Crystal  Space group  Case  Theory  Remark  Result
SnNb2O6  C2/c  interstitial Sn, in the growth that favours it most  r²SCAN with HSE06 band edges  further charges may be stable  defect formation enthalpy with the Fermi energy at midgap 1.20 eV
Cd3O5Si  P4/nmm  oxygen interstitial (O(i))  r²SCAN with HSE06 band edges  -  charge-state transition level (0/-2) referenced to the VBM 2.51 eV; charge-state transition level (0/-2) under the CBM 0.01 eV